Computed values

Crystal; Symmetry; Theory; Remark; Total energy with respect to the P63/mmc structure [meV per atom]
GaTi2N; R-3m; WC; doubtful: it includes the strain energy of another functional's geometry; 48.42
c-boron nitride; -; GFN1-xTB (tight binding); -; -116.5
B2 magnesium oxide; -; DFT-LDA; -; 610.5
rock-salt BaO; Fm-3m; r2SCAN-L; -; -19.91